Mn2Pt2Ni7 intermetallic (C2/m, #12) by DFT-PBEsol -> formation energy -0.04 eV per atom